compound, case, functional, remark, defect formation energy at mid-gap [eV]
GaN, "Mg_i defect, in the growth that favours it most", r²SCAN with HSE06 band edges, further charges may be stable, 2.96